formula & space group & system & method & remark & result \\
\hline
Na$_2$CrFeF$_6$ & No. 12 & (001) in-plane biaxial strain of -3%, no out-of-plane cell relaxation & DFT (PBE) & - & average nearest-neighbor distance 2.101 angstrom; shortest F–neighbor distance in the first coordination shell 1.960 angstrom; d$_{max}$ from F to its first coordination shell 2.306 angstrom \\
MgCdZn$_2$Se$_4$ & No. 6 & in the MgCdZn$_2$S$_4$ lattice & DFT (PBE) & - & average nearest-neighbor distance 2.402 angstrom; average of the 4 shortest interatomic distances from the Se site 2.439 angstrom \\
InN & No. 225 & in the PrN lattice & DFT (PBE) & - & average nearest-neighbor distance 2.535 angstrom; average of the 6 shortest interatomic distances from the In site 2.535 angstrom \\
spinel CdY$_2$Se$_4$ & - & +0.75% shear, axes [110] and [001] & r2SCAN meta-GGA & - & average nearest-neighbor distance 2.726 angstrom; shortest Se–neighbor distance in the first coordination shell 2.671 angstrom; d$_{max}$ from Se to its first coordination shell 2.860 angstrom \\
NbRuRhCo & No. 47 & (001) in-plane biaxial strain of +4.5%, no out-of-plane cell relaxation & DFT (PBEsol) & - & average nearest-neighbor distance 2.726 angstrom; shortest Ru–neighbor distance in the first coordination shell 2.726 angstrom; d$_{max}$ from Ru to its first coordination shell 2.769 angstrom \\
SnGe2Si3N8 & C2/m & +3.6% uniaxial strain along [100], other dimensions held & DFT (PBEsol) & - & average nearest-neighbor distance 1.879 angstrom; shortest Si–neighbor distance in the first coordination shell 1.810 angstrom; d$_{max}$ from Si to its first coordination shell 2.013 angstrom \\
RuBi$_2$ & No. 58 & in the RuSb$_2$ lattice & r2SCAN meta-GGA & - & average nearest-neighbor distance 2.618 angstrom; average of the 6 shortest interatomic distances from the Bi site 2.887 angstrom \\
O3-NaRhO$_2$ & No. 166 & (0001) in-plane biaxial strain of +1.5%, no out-of-plane cell relaxation & DFT (PBEsol) & - & average nearest-neighbor distance 2.156 angstrom; shortest Na–neighbor distance in the first coordination shell 2.407 angstrom; d$_{max}$ from Na to its first coordination shell 2.407 angstrom \\
CuMn$_4$O$_8$ & No. 166 & in the LiMn$_4$O$_8$ lattice & DFT (PBEsol) & - & average nearest-neighbor distance 1.924 angstrom; average of the 6 shortest interatomic distances from the Cu site 2.160 angstrom \\
Al$_2$PSb & No. 115 & uniaxially strained by +2.4% along [100], zero transverse strain & DFT (PBE) & - & average nearest-neighbor distance 2.510 angstrom; shortest Al–neighbor distance in the first coordination shell 2.456 angstrom; d$_{max}$ from Al to its first coordination shell 2.661 angstrom \\
YSc$_4$In$_2$N$_7$ & No. 8 & uniaxially strained by +3.6% along [010], zero transverse strain & DFT (PBEsol) & - & average nearest-neighbor distance 2.258 angstrom; shortest In–neighbor distance in the first coordination shell 2.232 angstrom; d$_{max}$ from In to its first coordination shell 2.416 angstrom \\
wurtzite MgO & No. 186 & +5.4% shear, axes [1$\bar{1}$00] and [0001] & DFT (PBE) & - & average nearest-neighbor distance 1.985 angstrom; shortest O–neighbor distance in the first coordination shell 1.985 angstrom; d$_{max}$ from O to its first coordination shell 2.005 angstrom \\
WTaSe$_2$Te$_2$ & No. 187 & uniaxially strained by +1.6% along [1$\bar{1}$00], zero transverse strain & rev-vdW-DF2 & - & average nearest-neighbor distance 2.678 angstrom; shortest Se–neighbor distance in the first coordination shell 2.617 angstrom; d$_{max}$ from Se to its first coordination shell 2.629 angstrom \\
Li$_3$In & No. 225 & in the Li$_3$Hg lattice & DFT (PBEsol) & doubtful & average nearest-neighbor distance 2.791 angstrom; average of the 8 shortest interatomic distances from the In site 2.791 angstrom \\
SnGe$_6$Si & No. 8 & (001) in-plane biaxial strain of +3%, no out-of-plane cell relaxation & DFT (PBEsol) & - & average nearest-neighbor distance 2.502 angstrom; shortest Sn–neighbor distance in the first coordination shell 2.586 angstrom; d$_{max}$ from Sn to its first coordination shell 2.667 angstrom \\
ZnSnO$_2$ & - & nanosheet & DFT (PBEsol) & - & average nearest-neighbor distance 2.050 angstrom; out-of-plane distance between the outermost atoms 1.561 angstrom; a 3.876 angstrom; average of the 4 shortest interatomic distances from the Zn site 1.987 angstrom \\
As$_2$Se$_3$ & - & nanosheet, biaxially strained in plane by +1.6% & DFT (PBEsol) & - & average nearest-neighbor distance 2.404 angstrom; out-of-plane distance between the outermost atoms 2.920 angstrom; shortest Se–neighbor distance in the first coordination shell 2.388 angstrom; d$_{max}$ from Se to its first coordination shell 2.470 angstrom \\
CdPb5S6 & Cmm2 & on the lattice of CdSn5S6 & rev-vdW-DF2 & - & average nearest-neighbor distance 2.767 angstrom; average of the 4 shortest interatomic distances from the Pb site 2.927 angstrom \\
ZrMoMn$_2$Ru$_4$ & No. 166 & (0001) in-plane biaxial strain of +1.5%, no out-of-plane cell relaxation & DFT (PBEsol) & - & average nearest-neighbor distance 2.602 angstrom; shortest Mn–neighbor distance in the first coordination shell 2.588 angstrom; d$_{max}$ from Mn to its first coordination shell 3.099 angstrom \\
10H-SiC & No. 156 & uniaxially strained by +3.6% along [1$\bar{1}$00], zero transverse strain & r2SCAN meta-GGA & - & average nearest-neighbor distance 1.897 angstrom; shortest Si–neighbor distance in the first coordination shell 1.894 angstrom; d$_{max}$ from Si to its first coordination shell 1.932 angstrom \\
WMoO$_6$ & No. 6 & (001) in-plane biaxial strain of +3%, no out-of-plane cell relaxation & rVV10 & - & average nearest-neighbor distance 1.799 angstrom; shortest O–neighbor distance in the first coordination shell 1.687 angstrom; d$_{max}$ from O to its first coordination shell 2.015 angstrom \\
W$_2$MoSi$_6$ & No. 21 & (001) in-plane biaxial strain of +2.4%, no out-of-plane cell relaxation & DFT (PBE) & - & average nearest-neighbor distance 2.589 angstrom; shortest W–neighbor distance in the first coordination shell 2.606 angstrom; d$_{max}$ from W to its first coordination shell 2.748 angstrom \\
CuO & - & nanosheet, +2.4% in-plane uniaxial strain perpendicular to the shortest lattice vector, other dimensions fixed & DFT (PBEsol) & - & average nearest-neighbor distance 1.932 angstrom; out-of-plane distance between the outermost atoms 0.438 angstrom; shortest Cu–neighbor distance in the first coordination shell 1.932 angstrom; d$_{max}$ from Cu to its first coordination shell 1.969 angstrom \\
TaTi2VSi4 & Pmm2 & on the lattice of HfTi2VSi4 & DFT (PBEsol) & - & average nearest-neighbor distance 2.563 angstrom; average of the 12 shortest interatomic distances from the Ta site 2.792 angstrom \\